Calculated properties

CaPd2Zn10 (Fmmm) / r2SCAN meta-GGA / nearest neighbours (Zn–Zn) 2.57 Å / nearest neighbours (Pd–Zn) 2.58 Å / nearest neighbours (Ca–Zn) 3.07 Å
tetragonal Ba2PdPt3Sn4 (P-4m2, #115) / r2SCAN meta-GGA / nearest neighbours (Pd–Sn) 2.70 Å / nearest neighbours (Pt–Sn) 2.70 Å / nearest neighbours (Ba–Pd) 3.55 Å
C16H15NO (P1) / r2SCAN+rVV10 / nearest neighbours (C–H) 1.08 Å / nearest neighbours (C–O) 1.23 Å / nearest neighbours (C–N) 1.36 Å / nearest neighbours (C–C) 1.39 Å
monoclinic Cu3MoCl9 (Cc, #9) / r2SCAN+rVV10 / nearest neighbours (Cu–Cl) 2.15 Å / nearest neighbours (Mo–Cl) 2.27 Å
hexagonal Ba5As3H (P6_3/mcm, #193) / r2SCAN+rVV10 / nearest neighbours (Ba–H) 3.01 Å / nearest neighbours (Ba–As) 3.25 Å
C11H8IN3O (P-1) / r2SCAN+rVV10 / nearest neighbours (H–N) 1.02 Å / nearest neighbours (C–H) 1.08 Å / nearest neighbours (C–O) 1.23 Å / nearest neighbours (C–N) 1.33 Å / nearest neighbours (C–C) 1.38 Å / nearest neighbours (C–I) 2.10 Å
monoclinic FrTl5I6 (C2/m, #12) / r2SCAN+rVV10 / nearest neighbours (Tl–I) 3.38 Å / nearest neighbours (Fr–I) 3.73 Å
tetragonal Rb4IrF10 (I4/m, #87) / r2SCAN meta-GGA / nearest neighbours (Ir–F) 1.99 Å / nearest neighbours (Rb–F) 2.69 Å
tetragonal ZrAgGa2 (P4/mmm, #123) / r2SCAN meta-GGA / nearest neighbours (Ag–Ga) 2.89 Å / nearest neighbours (Zr–Ga) 2.89 Å
cubic HfCoRuAl (F-43m, #216) / r2SCAN meta-GGA / nearest neighbours (Co–Al) 2.65 Å / nearest neighbours (Hf–Co) 2.65 Å / nearest neighbours (Hf–Ru) 2.65 Å
BiMgNi2O6 (R3) / r2SCAN+U / nearest neighbours (Ni–O) 1.99 Å / nearest neighbours (Mg–O) 2.05 Å / nearest neighbours (Bi–O) 2.09 Å
orthorhombic RhPd14Cu (Amm2, #38) / r2SCAN meta-GGA / nearest neighbours (Pd–Cu) 2.71 Å / nearest neighbours (Rh–Pd) 2.71 Å / nearest neighbours (Pd–Pd) 2.72 Å